Simulation summary

Formula	Space group	System	Theory	Remark	Result
elementary step IrH(PF3)* + * → IrH* + PF3* on Ir(111)	-	-	optB88-vdW//rev-vdW-DF2	this method puts whole depositions too far uphill	ΔE of reaction with adsorbates at infinite separation 0.04 eV
Mo(110) (clean surface)	-	Cl atom (bonded to Al, and to 2 Mo of the surface) of intact adsorbed AlCl3, θ = 0.89 nm⁻²	PBEsol ΔSCF on r2SCAN+rVV10 geometries	its lab check passed, but had no case like this; at best metastable, as a reacted form is lower	chlorine 2p3/2 electron binding energy below the Fermi level after calibration against a single experimental peak 199.35 eV
β-Si3N4(0001) with 6.0 NH2 and 6.0 NH per nm²	-	etch step (*N)SiF3 + HCOOH(g) → *NH + SiF3(OCHO)(g) (HCOOH breaking the last Si-N back bond; once the site has reacted with 2 HF), 1.50 nm² cell	transition-state theory on HSE06-D3(BJ)//r2SCAN+rVV10	r2SCAN+rVV10 missed its lab check on barriers	log10 of the rate per empty site in s⁻¹ for gas-phase reactant at 1 Torr crossing the barrier at 250 °C -1.9; log10 of the rate per empty site in s⁻¹ for gas-phase reactant at 1 Torr crossing the barrier at 600 °C -1.0; log10 of the unimolecular rate constant in s⁻¹ at 25 °C, adsorbed state to transition state -3.5; log10 of the unimolecular rate constant in s⁻¹ at 250 °C, adsorbed state to transition state 2.7; log10 of the unimolecular rate constant in s⁻¹ at 600 °C, adsorbed state to transition state 6.1
pair of neutral He and Cr atoms in vacuum	-	lowest state found, referenced to the free atoms	scalar-relativistic CCSD(T)	not checked against measurements	interaction potential at an internuclear distance of 0.7 Å 47.27 eV; interaction potential at an internuclear distance of 0.8 Å 30.46 eV; interaction potential at an internuclear distance of 0.9 Å 19.53 eV; interaction potential at an internuclear distance of 1 Å 12.47 eV; interaction potential at an internuclear distance of 1.1 Å 7.978 eV; interaction potential at an internuclear distance of 1.2 Å 5.177 eV
gaseous 1,4-C6H4(NH2)2	-	name: 1,4-diaminobenzene	CCSD(T)//ωB97X-D3(BJ)	-	IE_v 7.26 eV; adiabatic ionization energy 6.77 eV
aqueous-phase acidic hydrolysis of the silicon–nitrogen bond by H3O⁺ in silicon nitride modeled as the Si(NH2)2F-NHSiH3 cluster	-	1 M etchant, 2 more waters treated explicitly, associative channel	r2SCAN-D4/SMD//B3LYP-D4	this method missed its lab check; probably overstates the barrier, as another protonated group would leave first; another path, with a much lower barrier, may be taken instead; ωB97M-V's Si-N barriers are far below those from measured etch rates	Δ‡G at 25 °C (greatest increase from the reactants or any preceding local minimum) 30.9 kJ mol⁻¹; decadic logarithm of the Eyring–Polanyi rate per bond in s⁻¹ at 25 °C with etchant at 1 mol dm⁻³ 7.4
Ruddlesden-Popper Ba4Zr3O10	-	stress-free	HSE06 on r2SCAN+rVV10 geometries	not checked against measurements	energy relative to 3 perovskite BaZrO3 + 1 rock-salt BaO -207.7 meV per formula unit
a-SiO2 functionalized with OH at 4.1 groups/nm²	-	surface O atom (bonded to H and Si, and to Hf of the adsorbate; donating an H bond to O; 0.8 Å below the adsorbate-free surface's top heavy atom) beside the adsorbed product of the step O-H* + HfCl4 → O-HfCl3* + HCl, θ = 0.69 nm⁻²	r2SCAN on r2SCAN+rVV10 geometries	one small patch, and a learned potential made the glass; the surface is metastable, as it has a lower form; the product may have lower forms	Q_Bader of O (ground state) -1.45 e; Bader charge on core-ionised O, counting the hole's positive charge -0.93 e
bare (100) surface of TiN	-	ordered monolayer of the phosphonic acid C10H6F17O3P (R-PO(OH)2 → RPO3H* + ½ H2, R = 1H,1H,2H,2H-perfluorodecyl), areal density 2.8 nm⁻², 1-molecule supercell	BEEF-vdW on rev-vdW-DF2 geometries	not checked against measurements	grafting energy per molecule from the vapour onto the ungrafted surface (favourable when negative) -3.40 eV; substrate workfunction (WF) before SAM deposition 3.15 eV
gaseous InBr3(CO)	-	name: tribromo(carbonyl)indium	ωB97M-V//ωB97X-D3(BJ)	-	energy of the optimised cation relative to the vertically ionised molecule -0.83 eV; ΔE for relaxation of the anion from the neutral geometry to a weakly bound fragment complex -1.45 eV
rutile polymorph of TiO2	-	(100) film at +3% biaxial strain, space group Pnn2	LDA	not checked against measurements	strain energy referenced to the fully relaxed, stress-free cell 55.5 meV per formula unit; average in-plane stress (tensile positive) 9.2 GPa
gaseous ZnCl2 in the saturated vapor over solid ZnCl2	-	framework structure, space group I-42d, 2 formula units per primitive cell	r2SCAN+rVV10//rev-vdW-DF2	the same calculation in rev-vdW-DF2 missed its lab check on differences between like compounds; melting and decomposition are ignored	mole fraction at T(P_vap = 1 Torr) 0.98
HfZrO4 (hafnium zirconate)	No. 7	hafnium-site lanthanum, polar orthorhombic phase, Hf and Zr in alternate (001) planes, charge +2, spin 3/2, about C1 symmetry, nucleus: O with 2 Zr at 2.09 to 2.12 Å, 1 O at 2.25 Å and 1 La at 2.43 Å, 4.38 Å from the atom with the most spin	HSE06	a lower, rearranged state exists; the defect's images may have set the spin's place	¹⁷O Fermi contact term -19.8 MHz; ¹⁷O dipolar hyperfine coupling T (A∥ = a_iso + 2T) -23.1 MHz; ¹⁷O CQ -7.13 MHz; quadrupolar asymmetry parameter ηQ 0.20; atomic spin population (Voronoi partitioning) 0.437 electrons; l = 0 projected spin population in the atom's PAW sphere 0.010 electrons
ZnInGaO4	R3m	Mn on Zn's site	r²SCAN	-	manganese Bader net charge at a total defect charge of +3 2.02 e; manganese Bader net charge at a total defect charge of +2 1.93 e; manganese Bader net charge at a total defect charge of +1 1.77 e; manganese Bader net charge at a total defect charge of 0 1.47 e
diamond (carbon)	-	substitutional oxygen atom, charge state -1, 1 unpaired electron, free-carrier scattering neglected, defect concentration 1 × 10²⁰ cm⁻³	PBEsol (partly with r2SCAN force constants) + T-matrix and Boltzmann transport	the same calculation in r2SCAN missed its lab check on dopants that give free carriers; leaves out scattering by the defect's spin or reorientation; rough, as its spin state depends on the k-points	⟨τph-def⁻¹⟩ at 4 THz (mass difference only) 0.0051 ns⁻¹; ⟨τph-def⁻¹⟩ at 6 THz (mass difference only) 0.028 ns⁻¹; ⟨τph-def⁻¹⟩ at 8 THz (mass difference only) 0.097 ns⁻¹; ⟨τph-def⁻¹⟩ at 12 THz (mass difference only) 0.71 ns⁻¹; ⟨τph-def⁻¹⟩ at 16 THz (mass difference only) 4.5 ns⁻¹; ⟨τph-def⁻¹⟩ at 24 THz (mass difference only) 9.6 ns⁻¹
non-crystalline HfO2 layer over a non-crystalline In3GaZn2O8 underlayer	-	added N atom (bonded to 1 H at 1.02 Å, 1 Zn at 2.07 Å and 3 In at 2.15 to 2.36 Å; 2.6 Å into the amorphous In3GaZn2O8 from the interface) at N on O's site with added H (charge 0; 2.4 Å into the amorphous In3GaZn2O8 from the interface) in a stack	HSE06 ΔSCF	atoms' shifts narrowly missed their lab check; one small model of the interface; a lower structure may be missing	XPS binding energy of N 1s from the valence-band edge of amorphous In3GaZn2O8, with single-line calibration to experiment 394.72 eV
AlCl2(ads) → AlCl(ads) + Cl(ads) on Al-terminated Al3Ta(110)	-	-	harmonic transition-state theory on optB88-vdW//rev-vdW-DF2	the same calculation in rev-vdW-DF2 missed its lab check on barriers	decadic logarithm of the forward rate coefficient in s⁻¹ at 200 °C 7.4; decadic logarithm of the forward rate coefficient in s⁻¹ at 300 °C 8.3; decadic logarithm of the forward rate coefficient in s⁻¹ at 400 °C 8.9; log10 kb (s⁻¹ per site, unit coverages) at 300 °C 12.6
Cl-terminated Si(100)-(2×1), one Cl per dimer atom	-	etch step Cl2(g) → Cl (held as an anion, near the surface but with no covalent bond to it) + Cl (on the site's own Si and its neighbour Si), with the surface's Si-Si (the named bond) parted (the first reaction of Cl2 near the Si-Si dimer bond of (*Si)2(*SiCl)SiCl), in-plane supercell area: 1.18 nm2	transition-state theory on RPBE//r2SCAN+rVV10	r2SCAN+rVV10 missed its lab check on barriers; another bond may react more easily	log10 of the rate per empty site in s⁻¹ for gas-phase reactant at 1 Torr crossing the barrier at 25 °C -20.0; log10 of the rate per empty site in s⁻¹ for gas-phase reactant at 1 Torr crossing the barrier at 250 °C -10.3; log10 of the rate per empty site in s⁻¹ for gas-phase reactant at 1 Torr crossing the barrier at 600 °C -5.1
NH2⁺ + MgBr + 2e⁻ fragmentation channel of gas-phase MgBr(NH2) under electron impact	-	-	B2GP-PLYP-D3(BJ)//ωB97X-D3(BJ)	not checked against measurements	thermochemical onset at 0 K 14.54 eV
gas-phase dissociation IMe → C5H7N2 (SMILES [CH2]n1[c-][n+](C)cc1) + H	-	parent molecule: 1,3-dimethylimidazol-2-ylidene	B2GP-PLYP-D3(BJ)//ωB97X-D3(BJ)	not checked against measurements	bond cleavage energy at 0 K 3.97 eV
extra F atom at the dangling bond of a C atom bound to three Si atoms near the interface of SiO2 on the (0001) and (000-1) faces of 4H-SiC	-	4H-SiC(000-1) C-face/SiO2, interface no. 2, 0.9 Å on the semiconductor side	HSE06	one site in one model; the site was built around H, so may be tight; a lower structure may be missing; not checked against measurements	binding energy (positive if bound) relative to interstitial F 7.3 Å into the 4H-SiC (Fermi level at the VBM of 4H-SiC) 3.35 eV; binding energy (positive if bound) relative to interstitial F 7.3 Å into the 4H-SiC (Fermi level at mid-gap of 4H-SiC) 3.98 eV; binding energy (positive if bound) relative to interstitial F 7.3 Å into the 4H-SiC (Fermi level at the CBM of 4H-SiC) 1.14 eV
Me-amd adsorbed on Al/Sc-terminated Al3Sc(111)	-	Me-amd: N,N'-dimethylacetamidinate	rev-vdW-DF2	this method missed its lab check	E_f [CH4(g)/NH3(g)/H2(g) reference] 2.71 eV
B-substituted GaN in the layered hexagonal phase, kept flat, with B at 20.8% cation-site occupancy	-	fully relaxed, single Ga38B10N48 SQS	LDA	not checked against measurements	energy above the wurtzite phase 429.8 meV per formula unit
a-In–Ga–Zn–O with cation ratio In:Ga:Zn = 2:1:1	-	18 Zn atoms, quenched, defect-free, sample ID 4	LAK on r2SCAN geometries	such values missed their lab check; a learned potential made the glass	mean absolute ⁶⁷Zn NQCC (C_Q) over all Zn nuclei 21.0 MHz; mean zinc-67 quadrupolar coupling magnitude C_Q for the 12 atoms with 4 oxygen nearest neighbours 21.7 MHz; mean zinc-67 quadrupolar coupling magnitude C_Q for the 6 atoms with 5 oxygen nearest neighbours 19.5 MHz